Calculated properties

- AlN(0001) slab in which three of every four top aluminum atoms carry NH<sub>2</sub> and the fourth carries NH<sub>3</sub>, tricarbonyl(trimethylenemethane)ruthenium adsorbed, 1.00 nm² supercell, gas pressure 10 Pa: transition-state theory on rev-vdW-DF2//r2SCAN+rVV10 (remark: not checked against measurements; the polar slab has an unscreened field) log10 of the equilibrium fractional coverage by the intact molecule, ignoring reactions (250 °C) -9.6
- amorphous Al<sub>2</sub>O<sub>3</sub> surface with an OH density of 7.2 nm⁻², H2O adsorbed on a full inhibitor layer of butylphosphonic acid (bound by BuPO3H2 + OH* → PC4H10O3* + H2O; 5.4 per nm²), 1.11 nm² supercell, gas pressure 10 Pa: transition-state theory on r2SCAN+rVV10 (remark: this method missed its lab check on layers' densities and losses; one patch of a glass that a learned potential made; the reference surface relaxed to a lower form; the slab has a lower form) log10 of the equilibrium fractional coverage by the intact molecule, ignoring reactions (250 °C) -7.2
- clean TiN(100) surface, W(CO)6 adsorbed on a full inhibitor layer of butanethiol (bound by BuSH → C4H9S* + ½ H2; 5.6 per nm²), 1.78 nm² supercell, gas pressure 10 Pa: transition-state theory on r2SCAN+rVV10 (remark: not checked against measurements; its electronic state is in doubt; the reference layer relaxed to a lower form; with estimated vibrations) log10 of the equilibrium fractional coverage by the intact molecule, ignoring reactions (250 °C) -10.5
- clean Cu(111) surface, trichloro(cyclopentadienyl)hafnium adsorbed on a full inhibitor layer of aniline (bound by aniline → C6H6N* + ½ H2; 5.4 per nm²), 1.48 nm² supercell, gas pressure 10 Pa: transition-state theory on r2SCAN+rVV10 (remark: not checked against measurements; with estimated vibrations) log10 of the equilibrium fractional coverage by the intact molecule, ignoring reactions (250 °C) -10.3
- methylated amorphous SiO<sub>2</sub> with 2.8 Si-CH<sub>3</sub>/nm² and 1.4 OH/nm² (model of SiOCH), bis(cyclopentadienyl)cobalt adsorbed on a full inhibitor layer of (dimethylamino)trimethylsilane (bound by SiMe3(NMe2) + H* → SiC3H9* + C2H7N; 0.7 per nm²), 1.45 nm² supercell, gas pressure 10 Pa: transition-state theory on r2SCAN+rVV10 (remark: not checked against measurements; one patch of a glass that a learned potential made; the slab may have a lower form; with estimated vibrations) log10 of the equilibrium fractional coverage by the intact molecule, ignoring reactions (250 °C) -7.3
- clean Ru(0001) surface, (diisopropylamino)silane adsorbed on a full inhibitor layer of aniline (bound by aniline → C6H6N* + ½ H2; 1.9 per nm²), 1.57 nm² supercell, gas pressure 10 Pa: transition-state theory on r2SCAN+rVV10 (remark: not checked against measurements; with estimated vibrations) log10 of the equilibrium fractional coverage by the intact molecule, ignoring reactions (250 °C) 0.0
- bare Mo(110), benzenethiol adsorbed, 1.12 nm² cell, gas at 10 Pa: transition-state theory on optB88-vdW//r2SCAN+rVV10 (remark: not checked against measurements) log10 of the equilibrium fractional coverage by the intact molecule, ignoring reactions (250 °C) 0.0
- bare Ir(111), H2 adsorbed, 1.02 nm² cell, gas at 10 Pa: transition-state theory on optB88-vdW//r2SCAN+rVV10 (remark: not checked against measurements) log10 of the equilibrium fractional coverage by the intact molecule, ignoring reactions (250 °C) -6.1
- bare W(110), MoOCl4 adsorbed on a full inhibitor layer of bis(dimethylamino)dimethylsilane (bound by SiMe2(NMe2)2 → SiC4H12N* + C2H6N*; 1.3 per nm²), less one molecule per cell,, 1.48 nm² cell, gas at 10 Pa: transition-state theory on rev-vdW-DF2//r2SCAN+rVV10 (remark: not checked against measurements; its electronic state is in doubt; with estimated vibrations) log10 of the equilibrium fractional coverage by the intact molecule, ignoring reactions (400 °C) 0.0
- amorphous TiO<sub>2</sub> surface with an OH density of 4.1 nm⁻², tricarbonyl(trimethylenemethane)ruthenium adsorbed, 1.46 nm² supercell, gas pressure 10 Pa: transition-state theory on r2SCAN+rVV10 (remark: not checked against measurements; one patch of a glass that a learned potential made) log10 of the equilibrium fractional coverage by the intact molecule, ignoring reactions (250 °C) -6.0
- a-Si<sub>3</sub>N<sub>4</sub> slab terminated by NH<sub>2</sub> (4.3 nm⁻²) and NH (4.3 nm⁻²), (1-ethyl-1,4-cyclohexadiene)(ethylbenzene)ruthenium adsorbed on a full inhibitor layer of acetylacetone (enol) (bound by Hacac + NH2* → C5H7O2* + NH3; 3.4 per nm²), less one molecule per cell,, 1.16 nm² supercell, gas pressure 10 Pa: transition-state theory on rev-vdW-DF2//r2SCAN+rVV10 (remark: not checked against measurements; one patch of a glass that a learned potential made; the slab has a lower form; with estimated vibrations) log10 of the equilibrium fractional coverage by the intact molecule, ignoring reactions (250 °C) -9.1
- model Ru native oxide: disordered RuO<sub>2</sub> overlayer on Ru(0001), 3.8 OH per nm², HfCl4 adsorbed on a full inhibitor layer of bis(dimethylamino)dimethylsilane (bound by SiMe2(NMe2)2 + H* → SiC4H12N* + C2H7N; 1.9 per nm²), less one molecule per cell,, 1.57 nm² supercell, gas pressure 10 Pa: transition-state theory on rev-vdW-DF2//r2SCAN+rVV10 (remark: not checked against measurements; its electronic state is in doubt; one patch of a glass that a learned potential made; with estimated vibrations) log10 of the equilibrium fractional coverage by the intact molecule, ignoring reactions (250 °C) 0.0
- amorphous HfO<sub>2</sub> surface with an OH density of 6.7 nm⁻², acetylacetone (enol) adsorbed, 1.19 nm² supercell, gas pressure 10 Pa: transition-state theory on rev-vdW-DF2//r2SCAN+rVV10 (remark: not checked against measurements; one patch of a glass that a learned potential made) log10 of the equilibrium fractional coverage by the intact molecule, ignoring reactions (250 °C) -3.7
- hydroxylated (-111) surface of monoclinic ZrO<sub>2</sub>, with 4.5 bridging OH groups per nm², bis(ethylcyclopentadienyl)ruthenium adsorbed on a full inhibitor layer of butanal (bound by butanal + H* → C4H9O*; 3.0 per nm²), 1.33 nm² supercell, gas pressure 10 Pa: transition-state theory on r2SCAN+rVV10 (remark: not checked against measurements; with estimated vibrations) log10 of the equilibrium fractional coverage by the intact molecule, ignoring reactions (250 °C) -8.2
- Cu2O(100) with 5.6 bridging OH per nm² (a model of copper's native oxide), tricarbonyl(1,3-cyclohexadiene)ruthenium adsorbed, 1.43 nm² cell, gas at 10 Pa: transition-state theory on r2SCAN+rVV10 (remark: not checked against measurements) log10 of the equilibrium fractional coverage by the intact molecule, ignoring reactions (250 °C) -7.0
- Cl-capped silicon (100)-(2×1) surface, one Cl on each atom of the dimers, SiH3Cl adsorbed, 1.18 nm² supercell, gas pressure 10 Pa: transition-state theory on ωB97M-V//r2SCAN+rVV10 (remark: not checked against measurements) log10 of the equilibrium fractional coverage by the intact molecule, ignoring reactions (250 °C) -9.1
- clean NiAl(110) surface, bis(cyclopentadienyl)ruthenium adsorbed, 0.92 nm² supercell, gas pressure 10 Pa: transition-state theory on r2SCAN+rVV10 (remark: not checked against measurements) log10 of the equilibrium fractional coverage by the intact molecule, ignoring reactions (250 °C) -6.5